First-principles data

Compound & Symmetry & System & Method & Remark & Result \\
\hline
the reaction Mo(N(CH3)2)2(NH)* → Mo(HN(CH3)2)(N(CH3)2)N* on Mo/N-terminated β-Mo2N(001) & - & - & harmonic transition-state theory on rev-vdW-DF2 & this method missed its lab check on barriers & log10 of the forward rate constant in s⁻¹ (200 °C) -0.5; log10 of the forward rate constant in s⁻¹ (300 °C) 2.2; log10 of the forward rate constant in s⁻¹ (400 °C) 4.1; log10 of the backward rate constant in s⁻¹ (300 °C) 5.1 \\
ruthenocene (RuCp2) on the adsorbate-free Ir(111) surface & - & molecular adsorption, coverage 0.98 nm⁻² & vdW-DF2 & partly dissociated, with a bond stretched by over 18%; at best metastable, as a reacted form is lower in r2SCAN+rVV10 & shortest bond from adsorbate Ru to surface Ir 2.66 Å \\
substitutional Ti on an In site with added H near the amorphous HfO$_{2}$/amorphous In$_{2}$O$_{3}$ interface & - & a-In$_{2}$O$_{3}$ side of interface 1, d = 3.0 Å & DFT (r2SCAN) & one site in one model; not checked against measurements & passivation reaction energy (negative if exothermic) exchanging atoms with H2 molecules (Fermi level at mid-gap of amorphous In2O3) -2.05 eV \\
β-Si$_{3}$N$_{4}$(0001) with 6.0 × 10¹⁴ NH$_{2}$/cm² and 6.0 × 10¹⁴ NH/cm² & - & etch step (*N)2(*NH)Si(OH) + H2O(g) → (*N)2Si(OH)2···*NH2 (H2O adding across the Si-N back bond (to *NH), with a neighbouring group of the surface as the proton's relay), periodic slab with a lateral area of 1.50 nm² & transition-state theory on HSE06-D3(BJ)//r2SCAN+rVV10 with a ωB97M-V cluster correction & r2SCAN+rVV10 missed its lab check on barriers & log10 of the rate of crossing the barrier in s⁻¹ (from the gas at 1 Torr, per free site, 25 °C) -27.7; log10 of the rate of crossing the barrier in s⁻¹ (from the gas at 1 Torr, per free site, 250 °C) -15.4; log10 of the rate of crossing the barrier in s⁻¹ (from the gas at 1 Torr, per free site, 600 °C) -8.7; log10 of the rate constant of crossing the barrier in s⁻¹ (from the adsorbed state, 25 °C) -25.6; log10 of the rate constant of crossing the barrier in s⁻¹ (from the adsorbed state, 250 °C) -10.0; log10 of the rate constant of crossing the barrier in s⁻¹ (from the adsorbed state, 600 °C) -1.8 \\
pristine copper (111) surface & - & one impact of a neutral 25 eV O atom, normal incidence, aimed 0.1 Å from the topmost Cu atom, impact parameters 0.10 Å to top-layer Cu and 1.36 Å to Cu lying 2.1 Å below the top, slab temperature 0 K, depth measured from the topmost host atom (negative above it) & r2SCAN molecular dynamics & one trajectory, not a mean & distance from the projectile to its nearest atom (at 0.5 fs) 2.91 Å; distance from the projectile to its nearest atom (at 4.1 fs) 2.28 Å; distance from the projectile to its nearest atom (at 7.6 fs) 1.65 Å; distance from the projectile to its nearest atom (at 12.2 fs) 1.05 Å; distance from the projectile to its nearest atom (at 13.5 fs) 1.15 Å; distance from the projectile to its nearest atom (at 19.1 fs) 2.15 Å \\
cobalt metal (Co) & Fm$\bar{3}$m, no. 225 & pair of Mn atoms, each substituting for Co,, 108-site supercell, 3.52 Å apart, on lattice sites 3.51 Å apart, sharing 4 host neighbours, parallel moments & RPBE on rescaled r2SCAN geometries & the same calculation in r2SCAN missed its lab check on indium's pairs in Cu and Ag & binding energy (positive if they attract) -0.026 eV \\
TiN (100), bare & - & reaction MoCl5 → MoCl5* (between the inhibitors) at a full inhibitor layer of methanethiol (bound by MeSH → CH3S* + ½ H2; 6.2 per nm²), lateral cell area: 1.78 nm² & optB88-vdW//r2SCAN+rVV10 & not checked against measurements; its electronic state is in doubt; the adsorbed precursor is ionized, so this holds only at about one per cell; the top may be a constrained point on the way into the layer & activation barrier (from the adsorbed state) 0.31 eV \\
amorphous In-Ga-Zn-O (In:Ga:Zn = 1:3:2) & - & In atom (with a share of the trapped electrons; neighbours O at 2.08, 2.19 and 2.37 Å; nearest metal Ga at 2.71 Å; 2.96 Å from the defect) at an O vacancy holding one H (charge -1; as H on metal; the missing O was bonded to 1 In and 2 Ga; nearest metals Ga at 1.8 Å, Ga at 2.0 Å, Ga at 2.8 Å, In at 3.0 Å and Zn at 3.3 Å) & DFT (r2SCAN) & such values missed their lab check, which had only other elements; a learned potential made the glass; metals trap two of the electrons, and in HSE06 such forms are almost never as stable as charge +1; includes a lasting rearrangement of the glass; the sign means little, as η is near 1 & quadrupole coupling C_Q of ¹¹⁵In 412 MHz; field-gradient asymmetry η 0.91 \\